With SCAN, we obtain for the calcium gallium silicide Ca₂GaSi in Amm2 an E_form of -0.6 eV/atom.
Calculations on Ta₄CN in C2/m with HSE06 hybrid DFT yield an E_form of -0.9 eV/atom.
Calculations on the Zr-Al compound Zr₂Al in I4/mcm with HSE06 hybrid DFT yield an E_form of -0.4 eV/atom.
Calculations on Zr₃MoC₂N₂ in P6̄m2 with r2SCAN meta-GGA yield an E_form of -1.2 eV/atom.
Calculations on Ti₃Cr₂Si₂C₇ in R3m with SevenNet-l3i5 (machine-learned potential) yield an E_form of 0.0 eV/atom.
With DFT-LDA, we obtain for SnGe₂O₆ in P3̄1m an E_form of -1.9 eV/atom.
With SCAN, we obtain for HfRh2Zn in Fm-3m an E_form of -0.9 eV/atom.
Calculations on the scandium aluminum boride Sc₃AlB₈ in P6/mmm with SCAN (remark: doubtful: it includes the strain energy of another functional's geometry) yield an E_form of -0.7 eV/atom.